At the LDA level, TiAuF6 [Fm-3m] (on the lattice of HfAuF6) shows a density of states within about 0.2 eV of the Fermi level of 0.719 states/eV per atom.
According to GGA-PBEsol, HfZrNi4 [#216] has a formation energy of -0.47 eV/atom.
According to HISS, V2RhPd [#123] (remark: without LO-TO splitting) has a highest zone-center phonon frequency of 302 cm-1.
At the GGA-PBEsol level, Pb3S2Se [#194] shows a formation energy of -0.45 eV/atom.
At the LDA level, ReCo2Si [#225] (remark: doubtful) shows a volume of 11.4 Å³/atom.
According to sX-LDA, Ta3WTi2C6 [#164] has a density of states within about 0.4 eV of the Fermi level of 0.276 states/eV per atom.
At the GLLB-SC level, HfZr2Se6 [P-31c] shows a hole mass (harmonic mean over directions) of 0.593 m_e.
According to LDA, BaMgAgGa [R3m] (remark: doubtful: it includes the strain energy of another functional's geometry) has a formation energy of -0.25 eV/atom.
At the SOGGA level, NiF3 [#221] shows a bulk modulus of 110 GPa.
At the HSE level, Li2TlGaSe4 [I-42m] (+1.5% shear strain between [001] and [110]) shows a mean electron effective mass of 0.17 m_e.
According to RPA@r²SCAN, Ca2Ir2In [#71] has a formation energy of -0.44 eV/atom.
At the GGA-PBEsol level, Lu2SiSe [#166] shows a bulk modulus of 74 GPa.
At the HSE06+BSE level, Ruddlesden-Popper Ba2ZrO4 [I4/mmm] shows a refractive index at 589 nm with excitons of 2.167.
According to r²SCAN+rVV10, SrMnTeO6 [P312] has a volume of 13.3 Å³/atom.
At the GGA-PBEsol level, Ag2FeCuSb2O8 [#81] shows a density of 5.790 g/cm³, a mean distance to the nearest neighbour of 1.981 Å, a lattice constant a of 5.800 Å, a lattice constant c of 6.025 Å and a mean distance from the Sb site to its 4 nearest neighbours of 1.914 Å.
At the GGA-PBEsol level, Pd6Au5Ag [#10] shows a shear modulus (Hill average) of 51.88 GPa, a Young's modulus (Hill average) of 142.3 GPa, a Poisson's ratio (Hill average) of 0.372, a longitudinal speed of sound in a polycrystal of 4.079 km/s, a transverse speed of sound in a polycrystal of 1.842 km/s and an elastic Debye temperature of 247.2 K.
At the SevenNet-0 (machine-learned potential) level, IrMn2Al3 [#123] shows a volume of 13.1 Å³/atom.
According to PET-OMat-S (machine-learned potential), Mg2CoSn [#194] has a bulk modulus of 72 GPa.
At the r²SCAN level, Co5In2Ni [#160] (cell parameters taken from Co5Pd2Ni) shows a net magnetic moment of 1.14 μB/atom.
According to GGA-PBEsol, CaMnCl6 [#148] has an elastic constant C33 of 49.22 GPa, an elastic constant C44 of 19.84 GPa, a largest spin moment on one atom of 2.785 μB, a Poisson's ratio (Hill average) of 0.278, a longitudinal speed of sound in a polycrystal of 3.949 km/s and a transverse speed of sound in a polycrystal of 2.191 km/s.
According to MACE-MPA-0 (machine-learned potential), Ti6In2C [#225] has a formation energy of -0.36 eV/atom.
At the PET-MAD-S 1.6+D3(BJ) (machine-learned potential) level, BeHg2ZnTe4 [P-4m2] shows a formation energy of -0.32 eV/atom.
At the mBEEF level, Fe2PtCoNi4 [P4/mmm] shows a density of states within about 0.2 eV of the Fermi level of 0.507 states/eV per atom, a spin polarisation near the Fermi level of -44.32 % and a largest spin moment on one atom of 3.213 μB.
According to TPSS, CoSnO3 [#148] (-3% strain applied along the [0001] axis) has a net magnetic moment of 0.60 μB/atom.